## MgZrFe4 (F-43m)
PET-OMat-S (machine-learned potential) results
mean atomic volume: 14 Å3/atom

## cubic NbVRe$_{2}$ (Fm$\bar{3}$m)
MACE-MPA-0 (machine-learned potential) results
longitudinal wave velocity of the polycrystalline aggregate: 5.935 km/s
transverse elastic wave velocity in the polycrystal: 3.041 km/s
θ$_{D}$^el: 408.6 K

## monoclinic K$_{2}$NaH$_{2}$F (Cm), under biaxial strain of +2.4% in the (001) plane, other dimensions fixed
r2SCAN+D3(BJ) results
average high-frequency dielectric constant: 2.402
n$_{∞}$ (orientational average): 1.550

## orthorhombic Sr$_{4}$SiGeO$_{8}$ (F222), applied [100]–[001] shear of +0.75%
r2SCAN+SOC results
strain energy per atom: 0.073 meV/atom
tangential stress: 0.201 GPa